Simulation summary

In2Ag4Au5 (space group Pbam, orthorhombic), Au_In^0, 44-atom cell by r²SCAN -> density of states within about 0.4 eV of the Fermi level 0.276 states/eV per atom
Al7Au (space group Fm-3m, cubic) by r²SCAN (remark: doubtful) -> density of states within about 0.4 eV of the Fermi level 0.335 states/eV per atom
WTaSi4 (space group C2/m, monoclinic), V_Si^0 (next to 5 Si, 2 Ta and 3 W), 36-atom cell, from the pure elements by r²SCAN -> defect formation energy 2.89 eV
InAl5Sb5As (space group Pm) by PBEsol -> volume 29.1 Å³/atom